Calculated properties

crystal & system & theory & remark & result \\
\hline
amorphous In-Ga-Zn oxide (In:Ga:Zn = 3:2:1) & O atom (bonded to 2 In and 2 Ga; 2.58 Å from the defect) at an O vacancy holding one H (charge +1; as H on metal; the missing O was bonded to 1 In, 2 Ga and 1 Zn; nearest metals Ga at 1.8 Å, In at 2.0 Å, Ga at 2.6 Å, Zn at 3.1 Å and Ga at 3.2 Å) & HSE06 on r2SCAN geometries & such values missed their lab check; a learned potential made the glass & quadrupole coupling C_Q of ¹⁷O 2.22 MHz \\
one Br atom on free-standing monolayer h-BN with a Stone–Wales defect & from-above landing site, relaxed defect with distinguishable upper and lower sides & r2SCAN+rVV10 & bonds of the sheet break open; new bonds form within the sheet; the atom heals the defect & height above the sheet's mid-plane 2.74 Å; Bader charge of Br -0.23 e; magnetic moment in the PAW sphere of Br 0.50 μB; shortest distance from the guest Br to the sheet's N 2.71 Å; largest displacement of an atom of the sheet 1.05 Å; net spin moment 1 μB \\